* the fourth transition state in the aqueous cleavage of the Nb-O bond of NbO(OH)2-ONbO(OH)2 (a cluster model of Nb2O5) by H3PO4, 3 further explicit waters, etchant at 1 mol/L, a path on which the metal first binds the new group; at this point: Nb-O breaks: ωB97M-V/SMD//B3LYP-D4 WBI(Nb–O_leaving) 0.06, IAO net charge q(Nb) of the central atom 1.85 e, intrinsic atomic orbital (IAO) charge of the departing oxygen -0.81 e
* aqueous NbO(OH)2-ONbO(OH)2, before any attack on the bond shown by the dash: ωB97M-V/SMD//B3LYP-D4 WBI(Nb–O_leaving) 0.84, IAO net charge q(Nb) of the central atom 1.92 e, intrinsic atomic orbital (IAO) charge of the departing oxygen -0.82 e, E<sub>HOMO</sub> -11.286 eV, LUMO energy (may be a diffuse state) 0.544 eV
* the intermediate in the aqueous cleavage of the Nb-O bond of NbO(OH)2-ONbO(OH)2 (a cluster model of Nb2O5) by HF with H3O⁺, 3 further explicit waters, etchant at 1 mol/L, its parts already together, a path on which the metal first binds the new group; at this point: with the bond whole and a new group other than water on the metal: ωB97M-V/SMD//B3LYP-D4 WBI(Nb–O_leaving) 0.51, IAO net charge q(Nb) of the central atom 1.90 e, intrinsic atomic orbital (IAO) charge of the departing oxygen -0.81 e, Nb–F Wiberg index for the newly created bond 0.67
* second transition state for Nb–O bond cleavage in the Nb₂O₅ cluster model NbO(OH)₂-ONbO(OH)₂ by HF and H₃O⁺ in aqueous solution, 3 further explicit waters, etchant at 1 mol/L, its parts already together, a path on which the metal first binds the new group; at this point: Nb-O breaks: ωB97M-V/SMD//B3LYP-D4 WBI(Nb–O_leaving) 0.03, IAO net charge q(Nb) of the central atom 1.91 e, intrinsic atomic orbital (IAO) charge of the departing oxygen -0.77 e